According to B2GP-PLYP-D3(BJ)//ωB97X-D3(BJ), the gas-phase dissociative ionization e⁻ + MgCp(NEt2) → Mg(NEt2) + Cp⁺ + 2 e⁻ (remark: not checked against measurements) has a thermochemical threshold at 0 K of 11.83 eV.
At the PBE0-D3(BJ)//ωB97X-D3(BJ) level, the gas-phase dissociative ionization e⁻ + Te(NH2)(OtBu) → Te(NH2) + OtBu⁺ (rearranged) + 2 e⁻ (remark: not checked against measurements) shows a thermochemical threshold at 0 K of 8.17 eV.
At the r2SCAN-D4//ωB97X-D3(BJ) level, the gas-phase ion-pair formation e⁻ + La(NH2)(NMe2)2 → La(NH2)(NMe2)⁺ + NMe2⁻ + e⁻ (remark: not checked against measurements) shows a thermochemical threshold at 0 K of 7.51 eV.
At the CCSD(T)//ωB97X-D3(BJ) level, the gas-phase loss of neutral Cl from BCl3(py) on electron-impact ionization, giving BCl2(py)⁺ and 2 outgoing electrons (py: pyridine) (remark: not checked against measurements) shows a thermochemical threshold at 0 K of 9.76 eV.
At the PBE0-D3(BJ)//ωB97X-D3(BJ) level, the gas-phase ion-pair formation e⁻ + Ru(acac)2(cod) → Ru(acac)2⁻ + cod⁺ + e⁻ (acac: acetylacetonato, cod: 1,5-cyclooctadiene) (remark: not checked against measurements) shows a thermochemical threshold at 0 K of 9.47 eV.
According to ωB97M-V//ωB97X-D3(BJ), the gas-phase dissociative ionization e⁻ + ScH(iPr)2 → Sc(iPr)2 + H⁺ + 2 e⁻ (remark: not checked against measurements) has a thermochemical threshold at 0 K of 16.79 eV.
According to CCSD(T)//ωB97X-D3(BJ), the gas-phase dissociative electron attachment e⁻ + NbI5 → NbI4⁻ + I (remark: not checked against measurements; a large triples correction) has a thermochemical threshold at 0 K of -1.66 eV.
According to r2SCAN-D4//ωB97X-D3(BJ), the gas-phase dissociative electron attachment e⁻ + Mo(CO)5(SMe2) → Mo(CO)5⁻ + Me2S (remark: not checked against measurements) has a thermochemical threshold at 0 K of -0.76 eV.